DFT results

r2SCAN+rVV10 predicts that CsInI2 (R-3m) has a magnetic moment of 0.00 μ_B/atom.
DFT-r2SCAN predicts that LaAlF6 (R-3m) has a formation enthalpy of -4.15 eV atom⁻¹.